DFT results

In_Al point defect close to the interface of amorphous Al₂O₃ on amorphous InGa₃Zn₂O₈, within a-Al₂O₃, 2.3 Å beyond interface 2, first shell of 4 O by r²SCAN (remark: one site in one model; the glass itself may hold the carrier; involves a charge at which the stack's own anions bond to each other; the same calculation in HSE06 missed its lab check) → (+2/0) charge transition level above the a-InGa₃Zn₂O₈ VBM 0.33 eV
CH₃N(CH₂)CH₂CH₂N* dissociation to CH₂N(CH₂)CH₂CH₂N* + H* on the CoSi₂(110) surface exposing both Co and Si by harmonic transition-state theory on rev-vdW-DF2 (remark: this method missed its lab check on barriers) → decadic logarithm of the forward rate coefficient in s⁻¹ at 200 °C 2.9, decadic logarithm of the forward rate coefficient in s⁻¹ at 300 °C 4.6, decadic logarithm of the forward rate coefficient in s⁻¹ at 400 °C 5.8, base-10 logarithm of the per-site reverse rate constant in s⁻¹ at 300 °C and unit coverages 6.6
hydroxylated m-HfO₂(1̄11) slab with 2.3 singly coordinated and 2.3 bridge-bonded OH groups per nm² of surface, O atom (in C3H8AlO2; bonded to H and Al) of the adsorbed product of the step O-AlMe(OiPr)* + H2O → O-Al(OH)(OiPr)* + CH4 (earlier: AlMe2(OiPr) monomer binds at O-H and loses Me as CH4), surface concentration Γ = 0.76 nm⁻² by HSE06 ΔSCF on r2SCAN+rVV10 geometries (remark: its lab check passed, but had no case like this; the product may have lower forms) → BE(O 1s) relative to E_vac of the surface prior to adsorption (single-line experimental calibration) 536.93 eV, O 1s binding energy shift relative to the substrate peak 1.74 eV
interstitially incorporated Au in amorphous Ta₅₀C₂₅N₂₅, initial guess: largest voids, structure relaxed, mean across sites by PBEsol on r2SCAN geometries (remark: not checked against measurements; a learned potential made the glass; an estimate, as the glass settled further at some sites) → insertion energy relative to bulk Au 1.28 eV
ruthenium monoaluminide (RuAl) (space group Pm-3m, #221), interstitial O paired with F sitting off-centre in the Ru vacancy, CsCl prototype, 108-site cell, d = 2.50 Å, non-overlapping host neighbour shells, F neighbours: 2 Al + 1 Ru, O neighbours: 2 Al + 1 Ru by r²SCAN → minimum O-Al distance 1.78 Å
ruthenium (space group P6₃/mmc), substitutional-interstitial Mg-C pair (Mg on the Ru site), 96-site cell, d_pair = 4.51 Å, 1 host neighbor in common, CN(C–Ru) = 6 by PBEsol on rescaled r2SCAN geometries (remark: not checked against measurements; the interaction reaches far, so further shells and periodic images may matter) → binding energy (positive for attraction) 0.068 eV
diffusion of the pair of substitutional B and a vacancy on Si sites along the (101) twin boundary in C54 TiSi2, with a the shortest axis and c the longest by PBEsol (remark: not checked against measurements) → ΔE_m ([010]) 2.05 eV, ΔE_m ([1̄01]) 1.61 eV, lowest-direction migration energy relative to bulk 0.64 eV, migration barrier in the easiest direction minus the bulk's, plus the segregation energy -0.94 eV
tetragonal PTO, gold on the titanium site by r²SCAN (remark: the spin is unsure) → unpaired electron count at charge +1 0.0, unpaired electron count at charge 0 1, unpaired electron count at charge -1 0.0, unpaired electron count at charge -3 0.0, Au local moment for q = 0 (PAW sphere) 0.29 μ_B